Calculated properties

the C + Br system (two neutral atoms in free space) (for the lowest state found, signed by the polarity of the bromine end) was studied in scalar-relativistic r2SCAN, where its dipole moment at R = 0.9 Å equals 2.20 D, its dipole moment at R = 1 Å equals 2.66 D, its dipole moment at R = 1.1 Å equals 2.99 D, its dipole moment at R = 1.2 Å equals 3.19 D, its dipole moment at R = 1.3 Å equals 3.23 D and its dipole moment at R = 1.4 Å equals 3.11 D.
Within ωB97M(2)//PBE0-D3(BJ), the gas-phase reaction Si(nPr)4 → SiH(nPr)3 + propene (remark: not checked against measurements) is found to have an enthalpy of activation, ΔH‡, at T = 298 K for one step of 348.2 kJ/mol.